DFT results

orthorhombic Pb$_{2}$SeTe (Pmm2, orthorhombic), +1.6% uniaxial strain along [010] | HSE06 | lowest optical-branch frequency at the BZ center (negative for an imaginary mode): -56.23 cm-1
L12 Fe3Pt (Pm-3m) | MACE-MPA-0 (machine-learned potential) (remark: without LO-TO splitting) | maximum zone-center phonon frequency (no LO-TO splitting): 211 cm-1